Calculated properties

CuGa2O3(OH) in P21/c was studied in r²SCAN+D4, where its shear modulus equals 59 GPa and its Young's modulus E equals 155 GPa.